Computed values

At the r²SCAN level, the (10-11) surface of PuS in R-3m (ending in half a plane of S over Pu) shows a moment within spheres of topmost atoms (Pu) of 4.90 μB.